First-principles data

Q: What does rev-vdW-DF2 give for the band of the bend of OH bonded to Al and Si (one mode per cell) at the reacting site before the step Al-O-H* + Hf(NMe2)4 → Al-O-Hf(NMe2)3* + HNMe2 (earlier: AlMe3 monomer binds at O-H and loses Me as CH4, then H2O replaces the grafted group's Me with OH, releasing CH4 (twice)) on (101)-oriented alpha-cristobalite SiO2 with 4.9 Q3 Si-OH surface sites per nm² (1.6 nm² cell) (remark: not checked against measurements)?
A: The IIR per cell (E ⊥ surface) is 120 km/mol.